Simulation summary

At the DFT (PBEsol) level, the band of the umbrella of CH3 bonded to Si (8 modes per cell) on α-cristobalite SiO2(101) with 4.9 Si-CH3 per nm² (1.6 nm² supercell) (remark: such values missed their lab check in r2SCAN+rVV10) shows an intensity-weighted band centre (harmonic) of 1224 cm^-1.
According to DFT (PBEsol), the band of the wag of NH2 bonded to Si (4 modes per cell) on Si(100)-2×1 saturated with one NH2 and one H per dimer (NH2 groups aligned on one side of the row) (1.2 nm² supercell) has an intensity-weighted band centre (harmonic) of 521 cm^-1.